We ran r2SCAN+D4+SOC on ordered AgSbSe<sub>1.5</sub>S<sub>1.5</sub> (Cm) (remark: doubtful: it includes the strain energy of another functional's geometry) and found that its enthalpy of formation is -0.09 eV per atom.
We ran SCAN on ordered CaS<sub>0.25</sub>Se<sub>0.75</sub> (Cmmm) (remark: doubtful: it includes the strain energy of another functional's geometry) and found that its enthalpy of formation is -2.32 eV per atom.